Computed values

formula  space group  method  result
Zr3Co8Pt  R3m, #160  r2SCAN  electrons per atom (filled shells, Zr 4d) 3.2; band centre from the Fermi level (filled shells, Zr 4d) -2.74 eV; electrons per atom (filled shells, Co 3d) 7.8; band centre from the Fermi level (filled shells, Co 3d) -2.64 eV; electrons per atom (filled shells, Pt 5d) 9.0; band centre from the Fermi level (filled shells, Pt 5d) -3.69 eV
La6AgIn2  P-62m, #189  r2SCAN  magnetisation 0.032 T; spin polarisation at Fermi level -2 %
K3MnRe2O9  P-3m1, #164  HSE06  calculated band gap 0.00 eV
Ta4VW5  P4/mmm, #123  r2SCAN  field gradient Vzz (V) -0.63 ×10²¹ V/m²; field gradient's asymmetry (V) 0.00; quadrupole coupling size (V) 0.798 MHz; highest NQR line (V) 0.171 MHz
Nb5As4  I4/m, #87  r2SCAN  unscreened plasma energy of free electrons 2.43 eV; least unscreened plasma energy over polarisations 2.06 eV; lowest plasmon 20.49 eV; sunlight absorbed by an opaque piece 46 %; daylight through a 10 nm film 27 %; width of hyperbolic range 0.00 eV
Y8Sn3Te4S  R-3m, #166  r2SCAN+rVV10  states at the Fermi level 0.27 per eV per atom
AgBiAuSe3  P21/m, #11  r2SCAN+rVV10  interband ε2 (0.5 eV) 15; interband ε2 (0.75 eV) 10; interband ε2 (1 eV) 10; interband ε2 (1.25 eV) 9.9; interband ε2 (1.5 eV) 8.3; interband ε2 (2 eV) 9.1
BiAlO3  Pcca, #54  r2SCAN shifted to the HSE06 gap  refractive index at long wavelengths 2.07; electronic permittivity 4.30; refractive index at 589 nm 2.13; birefringence at long wavelengths 0.054; birefringence at 589 nm 0.066; Abbe number 26
GdZnAsO  P4/nmm  r2SCAN  electron density of states mass 0.40 m_e; effective density of conduction states at 300 K 6.3e+18 per cm³; distance to the next conduction band of its spin 0.19 eV; hole mass 0.41 m_e; hole density of states mass 2.3 m_e; effective density of valence states at 300 K 8.5e+19 per cm³
LiSbS2  C2/c, #15  r2SCAN  hole mass (at 6° from a) 0.17 m_e; hole mass (along b) 0.25 m_e; hole mass (at 6° from the normal to the ab plane) 0.65 m_e
Cu2ReCl6  R-3  r2SCAN+rVV10  mean electron mass 2.90 m_e
C15H8Cl4N2O  P-1, #2  r2SCAN  r2SCAN gap without the coupling 2.58 eV